Simulation summary

Ba8Ti3SiS16 in Pm by r²SCAN with independent particles and HSE06's gap => IPA optical dielectric constant 5.25, V-number 11.0, variation of the optical absorption onset with polarisation 0.05 eV, maximum theoretical power conversion efficiency (PCE) of a solar absorber layer 500 nm thick 2.6 %, α at λ = 589 nm 0.00 per μm
ordered GeTe0.5Se0.5 in R3m by an independent-particle absorption spectrum (r²SCAN, shifted to HSE06's gap) => IPA optical dielectric constant 29.01, variation of the optical absorption onset with polarisation 0.15 eV, calculated offset of the absorption edge above E_g 0.08 eV
3R β-diindium triselenide by r²SCAN+rVV10 with independent particles and r²SCAN+rVV10's gap => IPA optical dielectric constant 11.09, variation of the optical absorption onset with polarisation 0.22 eV [observed: In2Se3 (phase not stated): electronic permittivity 9.53]
BNTe in P321 by r²SCAN with independent particles and r²SCAN's gap => IPA optical dielectric constant 17.02, variation of the optical absorption onset with polarisation 0.31 eV
Ba2HfS4 in I4/mmm by r²SCAN+rVV10 with independent particles and HSE06's gap => IPA optical dielectric constant 6.11, variation of the optical absorption onset with polarisation 0.93 eV, maximum theoretical power conversion efficiency (PCE) of a solar absorber layer 500 nm thick 17.1 %, α at λ = 589 nm 1.49 per μm
LiSbTe2 in R-3m, gap: HSE06, wavelength: 589, thickness: 500 by r²SCAN+rVV10 with independent particles and HSE06's gap => IPA optical dielectric constant 18.51
Ag5Hg4P8Cl5 in C2/m by r²SCAN+rVV10 with independent particles and HSE06's gap => IPA optical dielectric constant 7.28, variation of the optical absorption onset with polarisation 0.30 eV, maximum theoretical power conversion efficiency (PCE) of a solar absorber layer 500 nm thick 9.7 %, α at λ = 589 nm 0.00 per μm
Ge2ON2 in Cmc21 by r²SCAN with independent particles and HSE06's gap => IPA optical dielectric constant 3.59, V-number 39.2, variation of the optical absorption onset with polarisation 0.66 eV, α at λ = 589 nm 0.00 per μm
Sr5Hg7Ti12O36 in Immm by r²SCAN with independent particles and HSE06's gap => IPA optical dielectric constant 6.00, V-number 12.8, variation of the optical absorption onset with polarisation 0.26 eV, maximum theoretical power conversion efficiency (PCE) of a solar absorber layer 500 nm thick 2.6 %
Cs2SnI4 in I4/mmm by r²SCAN+rVV10 with independent particles and HSE06's gap => IPA optical dielectric constant 5.65, variation of the optical absorption onset with polarisation 1.39 eV, maximum theoretical power conversion efficiency (PCE) of a solar absorber layer 500 nm thick 33.4 %, α at λ = 589 nm 13.68 per μm
Ca2VN3 in C2/c by r²SCAN+rVV10 with independent particles and HSE06's gap => IPA optical dielectric constant 6.35, V-number 7.9, variation of the optical absorption onset with polarisation 0.14 eV, maximum theoretical power conversion efficiency (PCE) of a solar absorber layer 500 nm thick 6.4 %, α at λ = 589 nm 0.00 per μm
PdSBrCl in P-1 by r²SCAN+rVV10 with independent particles and HSE06's gap => IPA optical dielectric constant 6.43, variation of the optical absorption onset with polarisation 0.08 eV, α at λ = 589 nm 0.00 per μm
RbPd2Se3 in P-3m1 by an independent-particle absorption spectrum (r²SCAN, shifted to HSE06's gap) => IPA optical dielectric constant 10.25, variation of the optical absorption onset with polarisation 0.19 eV, calculated offset of the absorption edge above E_g 0.12 eV
lithium metavanadate in R3c, gap: own, wavelength: 589, thickness: 500 by r²SCAN with independent particles and r²SCAN's gap => IPA optical dielectric constant 6.54
TaNbCl8 in C2 by r²SCAN+rVV10 with independent particles and HSE06's gap => IPA optical dielectric constant 4.79, maximum theoretical power conversion efficiency (PCE) of a solar absorber layer 500 nm thick 7.0 %, α at λ = 589 nm 0.00 per μm
CaMg2P2 in P-3m1 by an independent-particle absorption spectrum (r²SCAN, shifted to HSE06's gap) => IPA optical dielectric constant 6.91, long-wavelength birefringence in the independent-particle approximation 0.050, n(0) (IPA) 2.63, variation of the optical absorption onset with polarisation 0.11 eV, calculated offset of the absorption edge above E_g 1.12 eV
Cd2Cl5(CN) in Cm by r²SCAN+rVV10 with independent particles and HSE06's gap => IPA optical dielectric constant 3.18, V-number 18.5, variation of the optical absorption onset with polarisation 0.65 eV, maximum theoretical power conversion efficiency (PCE) of a solar absorber layer 500 nm thick 0.0 %, α at λ = 589 nm 0.00 per μm
ZrNI in R-3m by r²SCAN+D4 with independent particles and r²SCAN+D4's gap => IPA optical dielectric constant 7.29, variation of the optical absorption onset with polarisation 0.03 eV
Zn6Ge3Se5S7 in P1 by r²SCAN with independent particles and HSE06's gap => IPA optical dielectric constant 6.19, variation of the optical absorption onset with polarisation 0.03 eV, maximum theoretical power conversion efficiency (PCE) of a solar absorber layer 500 nm thick 11.5 %, α at λ = 589 nm 0.00 per μm
niobium oxide triiodide in C2 by an independent-particle absorption spectrum (r²SCAN, shifted to HSE06's gap) => IPA optical dielectric constant 7.73, long-wavelength birefringence in the independent-particle approximation 0.338, n(0) (IPA) 2.78, calculated offset of the absorption edge above E_g 0.38 eV
TeSeO4 in Ima2 by r²SCAN with independent particles and HSE06's gap => IPA optical dielectric constant 4.26, V-number 20.2, variation of the optical absorption onset with polarisation 0.02 eV, α at λ = 589 nm 0.00 per μm
KYTe2 in R-3m by r²SCAN+rVV10 with independent particles and HSE06's gap => IPA optical dielectric constant 6.02, variation of the optical absorption onset with polarisation 0.07 eV, maximum theoretical power conversion efficiency (PCE) of a solar absorber layer 500 nm thick 2.5 %, α at λ = 589 nm 0.00 per μm
antifluorite Rb2Se in Fm-3m by an independent-particle absorption spectrum (r²SCAN+rVV10, shifted to HSE06's gap) => IPA optical dielectric constant 3.30, long-wavelength birefringence in the independent-particle approximation 0.000, n(0) (IPA) 1.82, V-number 10.3, variation of the optical absorption onset with polarisation 0.00 eV, calculated offset of the absorption edge above E_g 0.35 eV
Ba2NI in R-3m by an independent-particle absorption spectrum (r²SCAN+rVV10, shifted to HSE06's gap) => IPA optical dielectric constant 5.28, long-wavelength birefringence in the independent-particle approximation 0.019, n(0) (IPA) 2.30, variation of the optical absorption onset with polarisation 0.26 eV, calculated offset of the absorption edge above E_g 0.54 eV